Simulation summary

crystal & system & method & remark & Si vibrational frequency (lower of two transverse modes, frozen lattice) [cm-1] & Si vibrational frequency (higher of two transverse modes, frozen lattice) [cm-1] \\
\hline
transition state for Si diffusion into Al-terminated Al$_3$Ti(110) & 1.4 silicon atoms nm⁻², on the path linking the energetically preferred surface and subsurface (to 2.15 Å depth) positions & rev-vdW-DF2 & the saddle leads to a state with a displaced host atom & 309 & 345 \\